Calculated properties

1. Si-O scission of Si(CF<sub>3</sub>)(OH)<sub>2</sub>-OSiH<sub>3</sub> by HF<sub>2</sub>⁻ in water, modelling a low-k film or a silane-derived monolayer, explicit solvation by 3 further H2O, 1 mol dm⁻³ etchant, by an associative mechanism: r²SCAN-D4/SMD//B3LYP-D4 (remark: this method missed its lab check; the change with temperature is unreliable) per-bond log10 TST rate (rate in s⁻¹) for 1 M etchant at T = 80 °C 8.4
2. hydroxylated m-HfO<sub>2</sub>(001) (7.6 μ-OH per nm²), band of the O-H stretch of OH bonded to two Hf and Mo (one mode per cell) at the reacting site before the step O-H* + O-MoO2Cl* → (O)2MoO2* + HCl (earlier: MoO2Cl2 binds at O-H and loses Cl as HCl), cell area 1.1 nm²: rev-vdW-DF2 (remark: such values missed their lab check in r2SCAN+rVV10) wave number (harmonic) 3617 1/cm